First-principles data

amorphous HfO2 surface with an OH density of 6.7 nm⁻², reaction Hf(NO3)4 → Hf(NO3)3* + NO3* at a full inhibitor layer of (dimethylamino)trimethylsilane (bound by SiMe3(NMe2) + H* → SiC3H9* + C2H7N; 2.5 per nm²), less one molecule per cell,, lateral cell area: 1.19 nm² | r2SCAN+rVV10 (remark: not checked against measurements; one patch of a glass that a learned potential made) | TS energy relative to separated reactants: -1.89 eV | E_a from the adsorbed state: 0.39 eV | ΔE_TS = E_TS(with inhibitor) − E_TS(without inhibitor), best site on each surface: 0.39 eV | reaction energy from the separated reactants to the adsorbed products: -2.27 eV
(110) face of tungsten with a half monolayer of atomic oxygen adsorbed in threefold hollow positions (2×1 periodicity), reaction [C6H6N]* + Hf(NMe2)4 → NMe2* + [C6H6N]Hf(NMe2)3 (Hf(NMe2)4 = tetrakis(dimethylamido)hafnium) at a full inhibitor layer of aniline (bound by aniline → C6H6N* + ½ H2; 3.5 per nm²), less one molecule per cell,, 1.70 nm² supercell, gas pressure 10 Pa | transition-state theory on r2SCAN+rVV10 (remark: not checked against measurements; from a constrained structure, not a true saddle; the separated products may be too high; with estimated vibrations) | lg(r_net / s⁻¹) per site, competing pathways excluded, T = 150 °C: -18.7 | lg(r_net / s⁻¹) per site, competing pathways excluded, T = 250 °C: -16.5 | lg(r_net / s⁻¹) per site, competing pathways excluded, T = 350 °C: -15.0
bare TiN(100), Si2Cl6 adsorbed on a full inhibitor layer of butanethiol (bound by BuSH → C4H9S* + ½ H2; 5.6 per nm²), 1.78 nm² cell, gas at 10 Pa | transition-state theory on r2SCAN+rVV10 (remark: not checked against measurements; the reference layer relaxed to a lower form; with estimated vibrations) | log₁₀ of the equilibrium fractional surface coverage of the undissociated molecule at 400 °C, reactions excluded: -11.1
amorphous SiO2 with 4.1 OH per nm², reaction O-[C10H23Si]* + Hf(NMe2)4 → O-Hf(NMe2)3* + [C10H23Si]NMe2 (Hf(NMe2)4 = tetrakis(dimethylamido)hafnium) at a full inhibitor layer of (dimethylamino)dimethyl(octyl)silane (bound by SiMe2(nOct)(NMe2) + H* → SiC10H23* + C2H7N; 2.8 per nm²), 1.45 nm² cell, gas at 10 Pa | transition-state theory on r2SCAN+rVV10 (remark: not checked against measurements; one patch of a glass that a learned potential made; the slab has a lower form; with estimated vibrations) | log₁₀ of the Arrhenius prefactor for the surface reaction starting from the adsorbed state, in s⁻¹, at 250 °C: 9.9 | log10 k_fwd (k_fwd in s⁻¹, adsorbed reactant) at 250 °C: -17.8
bare Ru(0001), reaction HfCp(NMe2)3 → C11H22HfN3* + H* (by C-H scission; HfCp(NMe2)3 = (cyclopentadienyl)tris(dimethylamido)hafnium) at a full inhibitor layer of butyl(dimethylamino)dimethylsilane (bound by SiMe2(nBu)(NMe2) → SiC8H20N* + ½ H2; 1.9 per nm²), 1.57 nm² cell, gas at 10 Pa | transition-state theory on rev-vdW-DF2//r2SCAN+rVV10 (remark: not checked against measurements; the inhibitors move aside, over an unknown barrier; with estimated vibrations) | activation energy for reaction out of the adsorbed state from the Arrhenius equation at 250 °C: 1.24 eV | log10 k_fwd (k_fwd in s⁻¹, adsorbed reactant) at 250 °C: -3.6 | log10 of the fraction of impinging molecules that react at 250 °C: -17.3